Si dangling bond backed by two Si and one O near the SiO$_{2}$/Si$_{0.75}$Ge$_{0.25}$(001) interface, with the Si$_{0.75}$Ge$_{0.25}$ strained to Si, 0.7 Å into the Si0.75Ge0.25 from interface 2, total charge 0, reaction: Si-H + HF → Si-F + H2 by HISS + transition-state theory with a kT/h prefactor (remark: one path at one site in one model; an end point may not be fully relaxed; not checked against measurements) → log10 of the ZPE-corrected forward rate constant in s⁻¹ at 125 °C -4.0, log10 of the ZPE-corrected forward rate constant in s⁻¹ at 400 °C 3.2
amorphous 3:2:1 indium-gallium-zinc oxide, O atom (neighbours Ga at 1.84 Å (which has 3 O), In at 2.05 Å (6 O), In at 2.28 Å (6 O); 3.01 Å from the defect) at an O vacancy (charge +1; the missing O was bonded to 2 In, 1 Ga and 1 Zn; nearest metals Ga at 2.0 Å, Zn at 2.5 Å, In at 2.7 Å, In at 3.1 Å and In at 3.6 Å) by LAK on r2SCAN geometries (remark: a learned potential made the glass; it may ionize in a larger cell; this form is never the stable one in HSE06) → site-projected s spin magnetisation (PAW sphere) 0.007 electrons, n$_{p}$↑ − n$_{p}$↓ within the atomic PAW sphere 0.042 electrons